Within r2SCAN meta-GGA, Cu2BeGeS4 (space group I-4) (elements: Cu and Ge) is found to have a lowest Cu–Ge antisite pair formation energy of 2.83 eV.